Simulation summary

formula & system & functional & remark & transition-state energy (relative to the separated reactants) [eV] & activation barrier (from the adsorbed state) [eV] & reaction energy (from the separated reactants to the adsorbed products) [eV] & reaction energy (from the separated reactants to the separated products) [eV] \\
\hline
amorphous HfO$_2$ with 6.7 OH/nm² & reaction [C6H5O3P]H* + HfCl4 → [C6H5O3P]HfCl3* + HCl at a full inhibitor layer of phenylphosphonic acid (bound by PhPO3H2 + OH* → PC6H5O3* + H* + H2O; 3.3 per nm²), less one molecule per cell,, cell footprint 1.19 nm² & optB88-vdW//r²SCAN+rVV10 & not checked against measurements; one patch of a glass that a learned potential made & -0.89 & 0.75 & -1.15 & -0.80 \\